With OFR2, we obtain for triclinic Sn₂PtSe₃S₃ (P1) (remark: doubtful: it includes the strain energy of another functional's geometry) an energy of mixing ΔE_mix (reference states: Sn₂PtSe₆ and Sn₂PtS₆, both in space group P3̄1m) of 3.240 meV/atom.